| Compound | Symmetry | Functional | Result |
|---|---|---|---|
| Be3CdSe4 | Pmn2_1 | r2SCAN+rVV10 | formation energy -0.9 eV/atom |
| MgSi4C4O | P3m1 | an optimally tuned hybrid | theoretical band gap 2.5 eV |